Calculated properties

rev-vdW-DF2//r2SCAN+rVV10 run on fluorinated wurtzite ZnO(10-10), with 11.9 F per nm², ligand transfer F* + SiHCl3 → Cl* + SiHFCl2, which hands Cl to a top Zn atom (originally bonded to 4 F and 1 O), 1.34 nm² cell (remark: not checked against measurements; the ligand ends on another atom; the surface is metastable, as it has a lower form) finished: ΔE_rxn from the most strongly bound state found to the separated products = 0.37 eV
optB88-vdW//rev-vdW-DF2 run on the reaction (Cp)* + O* → cyclo[CCHCHCHCH]* + OH* on Rh(100) (remark: not checked against measurements) finished: reaction energy with each species adsorbed separately = 0.79 eV
rev-vdW-DF2 run on SiH2Cl2(ads) → SiH2Cl(ads) + Cl(ads) on Si-terminated NiSi2(111) at an Cl precoverage of 8.7 nm⁻², cell cross-section 1.15 nm^2 (remark: not checked against measurements; the surface itself rearranges; the layer rearranges into a higher form than its reference, and a lower one may exist) finished: reaction energy with each species adsorbed separately = 1.70 eV
optB88-vdW//rev-vdW-DF2 run on reaction Hf(cyclo[CCHCHCHCH])Cp(NH)* → Hf(cyclo[CCHCHCHCH])(NH)* + (Cp)* on Hf/N-terminated HfN(100) (remark: this method puts whole depositions too far uphill) finished: reaction energy with each species adsorbed separately = 0.57 eV
r2SCAN+rVV10 run on otherwise H-covered 2×1 surface of 3C-SiC(001), reaction SiH3* + H* → SiH2* + H2(g) (elimination from an adsorbed fragment; the group's H leaves with the other site's H) at the two atoms of one dimer (Si-SiH3 and Si-H), periodic surface cell, 1.52 nm² (remark: not checked against measurements) finished: energy of reaction to the separated products, best of the sites examined = 1.88 eV
RPBE//r2SCAN+rVV10 run on hydroxylated monoclinic HfO2(-111) surface with terminal and bridging OH densities of 2.3 and 2.3 nm⁻², respectively, reaction O-SiH2(NHtBu)* + H2O → O-SiH2(OH)* + tBuNH2 (co-reactant's ligand exchange; following O-H* + SiH2(NHtBu)2 → O-SiH2(NHtBu)* + tBuNH2; the grafted Si is bonded to two O of the surface), periodic surface cell, 1.31 nm² (remark: not checked against measurements; other bonds change too) finished: E(separated products) − E(separated reactants) = -1.17 eV, reaction energy to the adsorbed product state, referenced to the separated reactants, before desorption = -0.72 eV, E_des (product) = -0.45 eV
optB88-vdW//rev-vdW-DF2 run on the reaction SiICH3* → SiCH3* + I* on Si-terminated ZrSi2(021) (axes c < a < b) (remark: not checked against measurements) finished: reaction energy with each species adsorbed separately = -0.82 eV
RPBE//rev-vdW-DF2 run on HCO* → CH* + O* on the Ni-terminated δ-Ni2Si(100) surface (b < a < c setting) with 15.3 Si/nm² preadsorbed, cell cross-section 1.05 nm^2 (remark: not checked against measurements) finished: reaction energy with each species adsorbed separately = -1.80 eV
rev-vdW-DF2 on r2SCAN+rVV10 geometries run on amorphous Hf2Si2O5N2, reaction Si-N + HBr → Si-Br + H-N of one molecule with one Si-N bond, at one 1.78 Å bond picked for a low product and as typical, with the attacked Si bonded to 3 O and 1 N, and the leaving N to 3 Si at angles of 116° and 120° to the bond (remark: the same calculation in r2SCAN+rVV10 missed its lab check on reaction energies; a learned potential made the glass; the search is unsure in glasses with a metal; the molecule falls apart with next to no barrier) finished: energy of the product minus that of the free molecule plus the empty glass = -0.31 eV
HSE06-D3(BJ)//r2SCAN+rVV10 run on tetragonal SrTiO3(001) exposing a bare TiO2 surface plane, etch step *OH + *OH → *O + H2O(g) (H2O forming from OH and a neighbouring OH; once the site has reacted with 2 HCl), 1.21 nm^2 surface supercell (remark: not checked against measurements; the initial surface may have a lower form) finished: energy of reaction with the products at infinite separation = 1.99 eV, ΔEr for forming the adsorbed products, before they desorb = 0.77 eV
RPBE//r2SCAN+rVV10 run on (110)-oriented rutile SnO2 with a bare surface, ligand transfer O* + NbF5 → O-NbF4* + F*, which hands F to a top Sn atom (originally bonded to 5 O), 1.29 nm^2 surface supercell (remark: not checked against measurements; sensitive to the slab's thickness; the ligand ends on another atom) finished: ΔE_rxn (separated reactants → product) = -0.73 eV
r2SCAN+rVV10//rev-vdW-DF2 run on the reaction CO* → C* + O* on Si-terminated tetragonal WSi2(112) precovered with 14.5 Si per nm², 1.24 nm² cell (remark: not checked against measurements; the surface itself rearranges; the layer rearranges into a lower form than its reference; an adsorbed state may be short-lived; the search may have missed a lower arrangement of the layer) finished: reaction energy with each species adsorbed separately = -2.44 eV
optB88-vdW//rev-vdW-DF2 run on reaction Hf(CH3)Cp2* → Hf(CH3)(Cp)* + (Cp)* on Si-terminated HfSi(210) (axes b < c < a) (remark: this method puts whole depositions too far uphill) finished: reaction energy with each species adsorbed separately = -0.55 eV
r2SCAN+rVV10//rev-vdW-DF2 run on dissociation of adsorbed Si3H8 into adsorbed SiH3SiHSiH3 and H on Ni/Si-terminated NiSi(111) with 6.9 preadsorbed Cl atoms per nm², cell cross-section 1.16 nm^2 (remark: not checked against measurements; an adsorbed state may be short-lived; the layer rearranges into a higher form than its reference, and a lower one may exist) finished: reaction energy with each species adsorbed separately = -0.19 eV
rev-vdW-DF2//r2SCAN+rVV10 run on silicon (110) passivated with hydrogen except at the sites involved, reaction SnH3* + H* → SnH2* + H2(g) (elimination from an adsorbed fragment; the group's H leaves with the other site's H) at two bonded surface atoms (Ge-SnH3 and Ge-H), slab area 1.25 nm² per cell (remark: not checked against measurements) finished: reaction energy at the most stable site found, to the separated products = 1.06 eV
r2SCAN+rVV10//rev-vdW-DF2 run on step in which adsorbed CHC(O)CHC(CH)O and adsorbed O react to give adsorbed CHC(O)CC(CH)O and adsorbed OH on Ir(100) (remark: not checked against measurements) finished: reaction energy with each species adsorbed separately = -0.37 eV
HSE06-D3(BJ)//r2SCAN+rVV10 run on slab of Si(110) whose top-layer atoms are each capped with one H, etch step (*Si)(*SiH)SiH2 + H(g) → (*Si)SiH3 + *SiH• (H• breaking the Si-Si chain bond; once the site has reacted with 1 H2), supercell cross-section 1.25 nm² (remark: not checked against measurements) finished: ΔE (separated reactants → product) = -0.93 eV
r2SCAN+rVV10 run on α-AlF3(01-12) with one added AlF3 unit, ligand transfer F* + Si(CH3)3(NMe2) → NMe2* + SiF(CH3)3, which hands NMe2 to the added Al atom (originally bonded to 5 F), 1.92 nm² cell (remark: not checked against measurements; the product has a lower form) finished: energy of reaction between the separated reactants and the separated products = 0.96 eV, reaction energy of the product desorption step = 1.74 eV
rev-vdW-DF2//r2SCAN+rVV10 run on α-cristobalite SiO2(101) surface with 4.9 single silanol groups/nm², reaction O-GaEt2* + NH2 → O-GaEt(CH2CH2)* + NH3 (hydrogen abstraction by a radical; following O-H* + GaEt3 → O-GaEt2* + C2H6; the grafted Ga is bonded to one O and one OH of the surface), slab area 1.63 nm² per cell (remark: not checked against measurements) finished: net energy change from isolated reactants to isolated products = -0.61 eV, ΔE_rxn from separated reactants to products still adsorbed on the surface = -1.28 eV, energy cost of releasing the product molecule from the surface into the gas phase = 0.67 eV
r2SCAN+rVV10//rev-vdW-DF2 run on Langmuir–Hinshelwood step Al(CH3CH(CH2)CH3)2* + Ti(CH3)Cl3* → Al(CH3CH(CH2)CH3)2Cl* + Ti(CH3)Cl2* on the Al-terminated Al3Ti(110) slab (remark: this method puts whole depositions too far uphill; may include the slab's own magnetism) finished: reaction energy with each species adsorbed separately = 0.15 eV
RPBE//r2SCAN+rVV10 run on hydroxylated alpha-Al2O3 (0001) surface with 15.3 bridging OH groups per square nanometre, reaction O-H* + O-GaMe2* → (O)2GaMe* + CH4 (later ligand exchange; following O-H* + GaMe3 → O-GaMe2* + CH4; the grafted Ga is bonded to one O and one OH of the surface), periodic surface cell, 1.37 nm² (remark: not checked against measurements) finished: energy of reaction to the separated products, best of the sites examined = -1.13 eV
r2SCAN+rVV10//rev-vdW-DF2 run on dissociation of adsorbed CH3NH2 into CH2NH2* and H* on Al-terminated NiAl(100) (remark: not checked against measurements) finished: reaction energy with each species adsorbed separately = -0.64 eV
PBE0-D3(BJ) on r2SCAN+rVV10 geometries run on Al2SiO5 in non-crystalline form, reaction Al-O + NH3 → Al-NH2 + H-O of one molecule with one Al-O bond, single representative site, r(Al–O) = 1.8 Å, 4 O on the attacked Al, 1 Si + 2 Al on the leaving O, angles to the bond 92°/138° (remark: the same calculation in r2SCAN+rVV10 missed its lab check on reaction energies; a learned potential made the glass; other bonds change too; the search is unsure in glasses with a metal) finished: energy of the product minus that of the free molecule plus the empty glass = 1.46 eV
r2SCAN+rVV10 run on TiN(111) where the next N layer is entirely NH, reaction N-H* + BCl3 → N-BCl2* + HCl (first ligand exchange), periodic surface cell, 0.93 nm² (remark: not checked against measurements) finished: E(separated products) − E(separated reactants) = -0.81 eV, reaction energy to the adsorbed product state, referenced to the separated reactants, before desorption = -1.14 eV, E_des (product) = 0.33 eV